Calculated properties

[r2SCAN+rVV10] a single Zr adatom at an A step (with a square microfacet) of Ag(111) (remark: the adatom is metastable, as it's lower once it enters or rearranges the surface; functionals disagree on its spin): distance to the closest Ag atom at the foot of the step = 2.79 Å, Bader atomic charge at the step foot = 1.19 e, magnitude of the Hirshfeld spin moment at the step's foot = 1.38 μ_B